Formula & Space group & Theory & Formation energy [eV per atom] \\
\hline
SnSe$_7$ & #5 & r2SCAN+rVV10 & -0.05 \\
Mo$_3$CrC$_3$ & #38 & r2SCAN meta-GGA & -0.10 \\
CuBO$_2$ & #122 & r2SCAN meta-GGA & -1.60 \\
LiCu3Mn5O12 & I212121 & HSE06 hybrid DFT & -1.45 \\
BaIr$_2$O$_6$ & #162 & r2SCAN meta-GGA & -1.41 \\
Tl$_2$InTaS$_5$ & #9 & r2SCAN meta-GGA & -0.79 \\
Li3MoO5 & R-3m & r2SCAN+rVV10 & -2.10 \\
FeIn$_2$O$_4$(OH) & #156 & r2SCAN+rVV10 & -1.70 \\
MgAlPO & #33 & r2SCAN+rVV10 & -1.77 \\
Z phase (CrNbN) & - & r2SCAN meta-GGA & -0.82 \\
TiRuS$_3$ & #7 & r2SCAN+rVV10 & -1.15 \\
In$_2$Sn$_2$O$_5$ & #11 & r2SCAN+rVV10 & -1.58 \\